{"formula": "MgRhCu2", "sg": "I-4m2, no. 119", "xc": "DFT-r2SCAN", "imaginary part of the interband dielectric function at 3 eV": 12, "imaginary part of the interband dielectric function at 5 eV": 6.0}
{"formula": "GeAsP", "sg": "P21, no. 4", "xc": "r2SCAN+rVV10", "hydrostatic bulk modulus [GPa]": 25.3}
{"formula": "LaFe2C2", "sg": "Fddd, no. 70", "xc": "DFT-r2SCAN", "largest on-site spin moment (sphere-integrated) [μB]": 1.07, "mean spin splitting ⟨ΔEs⟩ of the filled bands (topmost 1 eV) [eV]": 0.099, "average spin splitting within 1 eV above the conduction band minimum [eV]": 0.093, "maximum current spin polarization [%]": 5, "energy by which the best altermagnetic configuration is favored over the best non-altermagnetic one [meV per magnetic atom]": 2.3}
{"formula": "CoMn2O6", "sg": "Cmce", "xc": "r2SCAN+U+rVV10", "average Bader charge of Co [e]": 1.68, "average Bader charge of Mn [e]": 2.00, "average Bader charge of O [e]": -0.95}
{"formula": "Sr2Sc2(B2O5)(BO3)2", "sg": "P-1, no. 2", "xc": "GW (G0W0@r2SCAN)", "calculated bandgap energy [eV]": 7.93}
{"formula": "C9H4OF4", "sg": "P1, no. 1", "xc": "r2SCAN+rVV10", "E_hull [meV/atom]": 479, "E_coh per atom [eV per atom]": 5.11, "mass per unit volume [g/cm^3]": 1.83}
{"formula": "TiVO4", "sg": "Cm, no. 8", "xc": "r2SCAN+U", "m*h,b [m_e]": 1.8, "hole mass 10° off the bc-plane normal [m_e]": 5.8, "hole mass 10° off the c-axis [m_e]": 40}
{"formula": "FeCu4Zn5", "sg": "P4/mmm", "xc": "DFT-r2SCAN", "calculated bandgap energy [eV]": 0.00}
{"formula": "PdCm2O4", "sg": "Cmce, no. 64", "xc": "DFT-r2SCAN", "formation enthalpy with spin-orbit coupling [eV per atom]": -2.677, "Fermi-level DOS including spin-orbit effects [per eV per atom]": 0.48}
{"formula": "AgMnS2", "sg": "Cm", "xc": "DFT-r2SCAN", "largest on-site spin moment (sphere-integrated) [μB]": 3.66}
{"formula": "CsAuS2", "sg": "P4/mbm, no. 127", "xc": "r2SCAN+rVV10 shifted to the HSE06 gap", "calculated absorption onset energy minus bandgap [eV]": 0.58, "optical absorption edge at 10 μm⁻¹ (direct transitions only) [eV]": 2.98, "coefficient of direct absorption for 589 nm light [per μm]": 0.00, "ideal solar cell efficiency η (thickness L = 0.5 μm, direct absorption) [%]": 8.4}
{"formula": "La3Ru2Pd", "sg": "P4/mmm", "xc": "DFT-r2SCAN", "imaginary part of the interband dielectric function at 3 eV": 16, "imaginary part of the interband dielectric function at 5 eV": 8.7}
{"formula": "Y4FeGa", "sg": "P-1, no. 2", "xc": "DFT-r2SCAN", "4p orbital population per Ga atom (occupied states)": 2.6, "mean energy of the filled gallium 4p states measured from the Fermi level [eV]": -1.56}
{"formula": "AcOs2Si2", "sg": "I4/mmm, no. 139", "xc": "DFT-r2SCAN", "450 nm reflectance [%]": 39, "550 nm reflectance [%]": 38, "633 nm reflectance [%]": 35, "650 nm reflectance [%]": 35}
{"formula": "C16H16N2O2Pd", "sg": "P21/c, no. 14", "xc": "r2SCAN+rVV10", "average Bader charge of N [e]": -1.26, "average Bader charge of H [e]": 0.06, "average Bader charge of Pd [e]": 0.89, "average Bader charge of C [e]": 0.19, "average Bader charge of O [e]": -1.15}
{"formula": "CaLa2Se3", "sg": "Immm", "xc": "r2SCAN+rVV10", "imaginary part of the interband dielectric function at 0.5 eV": 16, "imaginary part of the interband dielectric function at 0.75 eV": 15, "imaginary part of the interband dielectric function at 1 eV": 4.0, "imaginary part of the interband dielectric function at 1.25 eV": 2.0, "imaginary part of the interband dielectric function at 1.5 eV": 1.6, "imaginary part of the interband dielectric function at 2 eV": 2.8}
{"formula": "Na5Co3F14", "sg": "P21/c, no. 14", "xc": "r2SCAN+U", "valence band edge splitting ΔEv between spin channels [eV]": 0.13, "E_CBM(opposite spin) − E_CBM [eV]": 0.13}
{"formula": "RbNi4As3", "sg": "P4/mmm, no. 123", "xc": "DFT-r2SCAN", "electric field gradient (EFG) Vzz at rubidium nuclei [×10²¹ V/m²]": -4.12, "Rb-site field-gradient asymmetry parameter": 0.00, "modulus of the rubidium nuclear quadrupole coupling e²Qq/h [MHz]": 13.3, "highest nuclear quadrupole resonance frequency of rubidium [MHz]": 6.66, "electric field gradient (EFG) Vzz at nickel nuclei [×10²¹ V/m²]": -1.64, "Ni-site field-gradient asymmetry parameter": 0.04}
{"formula": "LaNiSn3", "sg": "I4mm, no. 107", "xc": "DFT-r2SCAN", "calculated band gap with SOC [eV]": 0.00}
{"formula": "Dy3AlC", "sg": "Pm-3m", "xc": "DFT-r2SCAN", "450 nm reflectance [%]": 56, "550 nm reflectance [%]": 47, "633 nm reflectance [%]": 46, "650 nm reflectance [%]": 45}
{"formula": "MgRhIn2", "sg": "Cmcm, no. 63", "xc": "DFT-r2SCAN", "spectral width of the hyperbolic regime [eV]": 0.00, "average imaginary part of the interband relative permittivity (800–2500 nm)": 38}
{"formula": "AmPO4 monazite", "xc": "DFT-r2SCAN", "P–O nearest-neighbor distance [Å]": 1.54, "Am–O nearest-neighbor distance [Å]": 2.42}
{"formula": "BaPtSi3", "sg": "I4mm, no. 107", "xc": "DFT-r2SCAN", "spectral width of the hyperbolic regime [eV]": 0.00, "average imaginary part of the interband relative permittivity (800–2500 nm)": 34}
{"formula": "CsMnZr6I14", "sg": "Cmce", "xc": "r2SCAN+rVV10", "average volume of cesium atoms by Bader partitioning [Å^3]": 39.8, "average volume of manganese atoms by Bader partitioning [Å^3]": 23.3, "average volume of zirconium atoms by Bader partitioning [Å^3]": 15.6, "average volume of iodine atoms by Bader partitioning [Å^3]": 43.5}